Calculated properties

Within AM05, LiPb2O6I (Fm-3m, No. 225) (+3% biaxial strain in the (111) plane) is found to have an effective mass of electrons of 0.88 m_e.